DFT results

We ran MS0 on Mo3VSe8 (Imm2, #44) and found that its N(E) within ~0.4 eV of EF is 0.325 states/eV per atom.
We ran DFT (PBEsol) on Ba2ScBiO6 (P4/mmm, #123) (P4/mmm site ordering, fraction of unlike pairs = 33%) and found that its N(E) within ~0.4 eV of EF is 0.200 states/eV per atom and its ΔE relative to the Fm-3m configuration is 57.89 meV per atom.